Computed values

Co₃GaGe₂ [P6/mmm]
functional: r2SCAN
B0: 145 GPa

Na₃ScBr₆ [P2₁/c]
functional: r2SCAN+rVV10
B0: 23 GPa

Li4BeAl6SiO8N4 [Pmn21]
functional: r2SCAN+rVV10
B0: 137 GPa

ordered LiIn₀.₅Ga₀.₅SiTeSe₃ [P1]
functional: r2SCAN+rVV10
B0: 28 GPa

HfTa2C3 [P63mc]
functional: r2SCAN
B0: 307 GPa

Ba₂C₂₀F₃ [Pmmm]
functional: r2SCAN
B0: 94 GPa

K₅Hf₁₂N₁₈ [P2/m]
functional: r2SCAN
B0: 130 GPa

LiVF₆ [P2₁]
functional: r2SCAN+U+rVV10
B0: 19 GPa